Task: estimate the r2SCAN with spin–orbit coupling result for hexagonal LaF3 (No. 185).
Answer: valence spin splitting 0.00 meV and conduction spin splitting 0.00 meV

Task: estimate the r2SCAN with spin–orbit coupling result for Ga5Lu3O12 garnet.
Answer: valence spin splitting 0.00 meV, valence spin splitting coefficient α 0.00 eV Å, conduction spin splitting 0.00 meV and conduction spin splitting coefficient α 0.00 eV Å

Q: What does r2SCAN with spin–orbit coupling give for triclinic C20H14O10Zn (No. 2)?
A: The valence spin splitting is 0.00 meV, the valence spin splitting coefficient α is 0.00 eV Å, the conduction spin splitting is 0.00 meV and the conduction spin splitting coefficient α is 0.00 eV Å.

Task: estimate the r2SCAN with spin–orbit coupling result for monoclinic ordered LaIn0.5Ga0.5O3 (No. 14).
Answer: valence spin splitting 0.00 meV, valence spin splitting coefficient α 0.00 eV Å, conduction spin splitting 0.00 meV and conduction spin splitting coefficient α 0.00 eV Å

Task: estimate the r2SCAN with spin–orbit coupling result for C7H6O3S (P21/c).
Answer: valence spin splitting 0.00 meV, valence spin splitting coefficient α 0.00 eV Å, conduction spin splitting 0.00 meV and conduction spin splitting coefficient α 0.00 eV Å

Task: estimate the r2SCAN with spin–orbit coupling result for trigonal CdBi4Se7 (No. 164).
Answer: valence spin splitting 0.00 meV, valence spin splitting coefficient α 0.00 eV Å, conduction spin splitting 0.00 meV and conduction spin splitting coefficient α 0.00 eV Å

Task: estimate the r2SCAN with spin–orbit coupling result for orthorhombic Mg3Rb2SiAs4 (No. 21).
Answer: valence spin splitting 20 meV, valence spin splitting coefficient α 0.13 eV Å and conduction spin splitting 1 meV

Q: What does r2SCAN with spin–orbit coupling give for triclinic Y3Ca3N5 (No. 2)?
A: The valence spin splitting is 0.00 meV, the valence spin splitting coefficient α is 0.00 eV Å, the conduction spin splitting is 0.00 meV and the conduction spin splitting coefficient α is 0.00 eV Å.

Q: What does r2SCAN with spin–orbit coupling give for triclinic C22H18N4O2 (No. 2)?
A: The valence spin splitting is 0.00 meV, the valence spin splitting coefficient α is 0.00 eV Å, the conduction spin splitting is 0.00 meV and the conduction spin splitting coefficient α is 0.00 eV Å.

Task: estimate the r2SCAN with spin–orbit coupling result for monoclinic TaNaSiO5 (No. 15).
Answer: valence spin splitting 0.00 meV, valence spin splitting coefficient α 0.00 eV Å, conduction spin splitting 0.00 meV and conduction spin splitting coefficient α 0.00 eV Å

Q: What does r2SCAN with spin–orbit coupling give for trigonal Ba2H3Br (No. 164)?
A: The valence spin splitting is 0.00 meV, the valence spin splitting coefficient α is 0.00 eV Å, the conduction spin splitting is 0.00 meV and the conduction spin splitting coefficient α is 0.00 eV Å.

Task: estimate the r2SCAN with spin–orbit coupling result for monoclinic Cu6TeSe2 (No. 15).
Answer: valence spin splitting 0.00 meV, valence spin splitting coefficient α 0.00 eV Å, conduction spin splitting 0.00 meV and conduction spin splitting coefficient α 0.00 eV Å

Q: What does r2SCAN with spin–orbit coupling give for tetragonal PdCs2H4 (No. 136)?
A: The valence spin splitting is 0.00 meV, the valence spin splitting coefficient α is 0.00 eV Å, the conduction spin splitting is 0.00 meV and the conduction spin splitting coefficient α is 0.00 eV Å.

Task: estimate the r2SCAN with spin–orbit coupling result for ferroelastic Pb3P2O8.
Answer: valence spin splitting 0.00 meV, valence spin splitting coefficient α 0.00 eV Å, conduction spin splitting 0.00 meV and conduction spin splitting coefficient α 0.00 eV Å

Q: What does r2SCAN with spin–orbit coupling give for triclinic Ti2O9P2 (No. 2)?
A: The valence spin splitting is 0.00 meV, the valence spin splitting coefficient α is 0.00 eV Å, the conduction spin splitting is 0.00 meV and the conduction spin splitting coefficient α is 0.00 eV Å.

Q: What does r2SCAN with spin–orbit coupling give for hexagonal ordered Rb0.5K0.5S (No. 189)?
A: The valence spin splitting is 0.00 meV and the conduction spin splitting is 0.00 meV.

Task: estimate the r2SCAN with spin–orbit coupling result for orthorhombic CuLi3H4 (No. 31).
Answer: valence spin splitting 8 meV, valence spin splitting coefficient α 0.09 eV Å and conduction spin splitting 4 meV

Q: What does r2SCAN with spin–orbit coupling give for BaSrNH (R3m)?
A: The valence spin splitting is 29 meV and the conduction spin splitting is 0.00 meV.

Task: estimate the r2SCAN with spin–orbit coupling result for orthorhombic Ti2Mg2CaO7 (No. 44).
Answer: valence spin splitting 0.00 meV and conduction spin splitting 0.00 meV

Q: What does r2SCAN with spin–orbit coupling give for monoclinic C7H6HgI2N2 (No. 14)?
A: The valence spin splitting is 0.00 meV, the valence spin splitting coefficient α is 0.00 eV Å, the conduction spin splitting is 0.00 meV and the conduction spin splitting coefficient α is 0.00 eV Å.

Task: estimate the r2SCAN with spin–orbit coupling result for monoclinic C2H8FN4O4P (No. 9).
Answer: valence spin splitting 0.00 meV and conduction spin splitting 0.00 meV

Q: What does r2SCAN with spin–orbit coupling give for Cs2CdCr4O14·2H2O (P-1)?
A: The valence spin splitting is 0.00 meV, the valence spin splitting coefficient α is 0.00 eV Å, the conduction spin splitting is 0.00 meV and the conduction spin splitting coefficient α is 0.00 eV Å.

Q: What does r2SCAN with spin–orbit coupling give for monoclinic Co2VNbSi2 (No. 6)?
A: The valence spin splitting is 0.00 meV and the conduction spin splitting is 0.00 meV.

Task: estimate the r2SCAN with spin–orbit coupling result for CsLiCu2I4 (I222).
Answer: valence spin splitting 18 meV, valence spin splitting coefficient α 0.14 eV Å and conduction spin splitting 0.00 meV

Q: What does r2SCAN with spin–orbit coupling give for orthorhombic C2H6Br3InSe (No. 62)?
A: The valence spin splitting is 0.00 meV, the valence spin splitting coefficient α is 0.00 eV Å, the conduction spin splitting is 0.00 meV and the conduction spin splitting coefficient α is 0.00 eV Å.

Q: What does r2SCAN with spin–orbit coupling give for BaCeCrN4 (P21/m)?
A: The valence spin splitting is 0.00 meV, the valence spin splitting coefficient α is 0.00 eV Å, the conduction spin splitting is 0.00 meV and the conduction spin splitting coefficient α is 0.00 eV Å.

Q: What does r2SCAN with spin–orbit coupling give for SrPb3F8 (I4/mmm)?
A: The valence spin splitting is 0.00 meV, the valence spin splitting coefficient α is 0.00 eV Å, the conduction spin splitting is 0.00 meV and the conduction spin splitting coefficient α is 0.00 eV Å.

Q: What does r2SCAN with spin–orbit coupling give for monoclinic C14H20N2O3 (No. 5)?
A: The valence spin splitting is 0.00 meV and the conduction spin splitting is 0.00 meV.

Task: estimate the r2SCAN with spin–orbit coupling result for orthorhombic Pb2CO3F2 (No. 60).
Answer: valence spin splitting 0.00 meV, valence spin splitting coefficient α 0.00 eV Å, conduction spin splitting 0.00 meV and conduction spin splitting coefficient α 0.00 eV Å

Task: estimate the r2SCAN with spin–orbit coupling result for orthorhombic Sn2Ca2S5 (No. 36).
Answer: valence spin splitting 4 meV, conduction spin splitting 7 meV and conduction spin splitting coefficient α 0.07 eV Å

Task: estimate the r2SCAN with spin–orbit coupling result for hexagonal CaSrGe (No. 189).
Answer: valence spin splitting 0.00 meV and conduction spin splitting 0.00 meV

Task: estimate the r2SCAN with spin–orbit coupling result for monoclinic Cu3POSe3 (No. 8).
Answer: valence spin splitting 0.00 meV, valence spin splitting coefficient α 0.12 eV Å, conduction spin splitting 0.00 meV and conduction spin splitting coefficient α 0.29 eV Å